Simulation summary

formula; space group; case; theory; result
MgC2S2O6F6; R-3; (0001) face; r²SCAN+D3; "semilocal ionisation potential IP = E_vac − EV 8.36 eV; semilocal EA 0.60 eV"
foordite (SnNb2O6); -; (100) face, against: water; r²SCAN+rVV10; "semilocal ionisation potential IP = E_vac − EV 5.25 eV; semilocal EA 3.37 eV"
Zn2AlO2N; Cmc21; (010) face; r²SCAN+rVV10; "semilocal ionisation potential IP = E_vac − EV 6.31 eV; semilocal EA 4.04 eV"
ordered Ga0.2Al0.8Sb; Imm2; (010) face, atoms: as cut; r²SCAN+rVV10; "semilocal ionisation potential IP = E_vac − EV 4.92 eV; semilocal EA 3.64 eV"
BiGa2S4; P4/nnc; (110) face; r²SCAN+rVV10; "semilocal ionisation potential IP = E_vac − EV 5.64 eV; semilocal EA 2.80 eV"
MgGa2SiN4; Pmn21; (110) surface, atoms: as cut, against: InP; r²SCAN+rVV10; "semilocal ionisation potential IP = E_vac − EV 5.38 eV; semilocal EA 1.96 eV; electron injection barrier from InP (non-hybrid DFT) 2.36 eV; hole barrier ΔEv from InP with a semi-local functional 0.00 eV; lower of the electron and hole injection barriers from InP in non-hybrid DFT 0.00 eV"
CdAlSbTe; Pmn21; (100) face, against: water; r²SCAN+rVV10; "semilocal ionisation potential IP = E_vac − EV 5.26 eV; semilocal EA 3.81 eV"
PtGeSe; Pca21; (100) surface; r²SCAN+rVV10; "semilocal ionisation potential IP = E_vac − EV 5.61 eV; semilocal EA 4.81 eV"